| Formula | System | Functional | Remark | Arrhenius activation energy of molecular desorption (250 °C) [eV] | Log10 of the rate constant of molecular desorption in s⁻¹ (150 °C) | Log10 of the rate constant of molecular desorption in s⁻¹ (250 °C) | Log10 of the rate constant of molecular desorption in s⁻¹ (350 °C) | Log10 of the rate constant of molecular desorption in s⁻¹ (450 °C) |
|---|---|---|---|---|---|---|---|---|
| amorphous SiO2 with 4.1 Si-CH3 per nm² | aniline adsorbed, 1.45 nm² cell | transition-state theory on optB88-vdW//r2SCAN+rVV10 | not checked against measurements; one patch of a glass that a learned potential made; the slab may have a lower form | 0.93 | 5.8 | 8.0 | 9.4 | 10.4 |